{"formula": "La2RuCu3Sn4", "sg": "P-4m2", "xc": "DFT (r2SCAN)", "electrons per atom (filled shells, Cu 3d)": 9.7, "band centre from the Fermi level (filled shells, Cu 3d) [eV]": -3.40, "electrons per atom (filled shells, Sn 5s)": 1.4, "band centre from the Fermi level (filled shells, Sn 5s) [eV]": -7.70, "electrons per atom (filled shells, Sn 5p)": 2.9, "band centre from the Fermi level (filled shells, Sn 5p) [eV]": -2.95}
{"formula": "Zr3AgGa3", "sg": "C2/m, No. 12", "xc": "DFT (r2SCAN)", "electrons per atom (filled shells, Zr 4d)": 3.0, "band centre from the Fermi level (filled shells, Zr 4d) [eV]": -1.58, "electrons per atom (filled shells, Ag 4d)": 9.6, "band centre from the Fermi level (filled shells, Ag 4d) [eV]": -5.57, "electrons per atom (filled shells, Ga 4s)": 1.1, "band centre from the Fermi level (filled shells, Ga 4s) [eV]": -6.73}
{"formula": "Ag4Sn3Te8", "sg": "R-3m, No. 166", "xc": "r²SCAN+rVV10", "electrons per atom (filled shells, Ag 4d)": 9.8, "band centre from the Fermi level (filled shells, Ag 4d) [eV]": -4.47, "electrons per atom (filled shells, Sn 5s)": 1.5, "band centre from the Fermi level (filled shells, Sn 5s) [eV]": -7.69, "electrons per atom (filled shells, Sn 5p)": 2.2, "electrons per atom (filled shells, Te 5s)": 1.8}
{"formula": "LaCrOS2", "sg": "Pnma", "xc": "DFT (r2SCAN)", "electrons per atom (filled shells, O 2p)": 4.7, "band centre from the valence band top (filled shells, O 2p) [eV]": -3.71, "electrons per atom (filled shells, S 3p)": 4.7, "band centre from the valence band top (filled shells, S 3p) [eV]": -2.65}
{"formula": "Ni3AsP", "sg": "P2_1/c, No. 14", "xc": "DFT (r2SCAN)", "electrons per atom (filled shells, Ni 3d)": 8.8, "band centre from the Fermi level (filled shells, Ni 3d) [eV]": -2.55, "electrons per atom (filled shells, As 4s)": 1.7, "band centre from the Fermi level (filled shells, As 4s) [eV]": -11.68, "electrons per atom (filled shells, As 4p)": 3.6, "band centre from the Fermi level (filled shells, As 4p) [eV]": -4.21}
{"formula": "Ta3Nb4Sn", "sg": "P4/mmm, No. 123", "xc": "DFT (r2SCAN)", "electrons per atom (filled shells, Sn 5p)": 2.9, "band centre from the Fermi level (filled shells, Sn 5p) [eV]": -3.34}
{"formula": "ScMg3", "sg": "Fm-3m, No. 225", "xc": "DFT (r2SCAN)", "electrons per atom (filled shells, Sc 3d)": 2.4, "band centre from the Fermi level (filled shells, Sc 3d) [eV]": -1.16}
{"formula": "K2ScNp3O12", "sg": "C2/m, No. 12", "xc": "r²SCAN+U", "electrons per atom (filled shells, K 3p)": 6.0, "band centre from the valence band top (filled shells, K 3p) [eV]": -12.48, "electrons per atom (filled shells, Sc 3d)": 1.1, "band centre from the valence band top (filled shells, Sc 3d) [eV]": -2.99, "electrons per atom (filled shells, Np 6d)": 1.6, "band centre from the valence band top (filled shells, Np 6d) [eV]": -3.25}
{"formula": "Ac2NCl3", "sg": "Ibam", "xc": "r²SCAN+rVV10", "electrons per atom (filled shells, Cl 3p)": 5.3, "band centre from the valence band top (filled shells, Cl 3p) [eV]": -3.25}
{"formula": "La2PtTe", "sg": "P63/mmc", "xc": "r²SCAN+rVV10", "electrons per atom (filled shells, La 5d)": 2.0, "band centre from the Fermi level (filled shells, La 5d) [eV]": -2.71, "electrons per atom (filled shells, La 4f)": 0.2, "band centre from the Fermi level (filled shells, La 4f) [eV]": -2.57, "electrons per atom (filled shells, Pt 5d)": 8.9, "band centre from the Fermi level (filled shells, Pt 5d) [eV]": -3.74}
{"formula": "Ba6BiP2I3", "sg": "C2/m, No. 12", "xc": "r²SCAN+rVV10", "electrons per atom (filled shells, P 3p)": 5.0, "band centre from the valence band top (filled shells, P 3p) [eV]": -0.97, "electrons per atom (filled shells, I 5p)": 5.7, "band centre from the valence band top (filled shells, I 5p) [eV]": -4.07}
{"formula": "Tl2AgBr2Cl2", "sg": "Pmm2", "xc": "r²SCAN+rVV10", "electrons per atom (filled shells, Tl 6s)": 2.0, "band centre from the valence band top (filled shells, Tl 6s) [eV]": -3.47, "electrons per atom (filled shells, Tl 6p)": 0.8, "electrons per atom (filled shells, Ag 4d)": 9.6, "band centre from the valence band top (filled shells, Ag 4d) [eV]": -3.91, "electrons per atom (filled shells, Br 4p)": 5.3}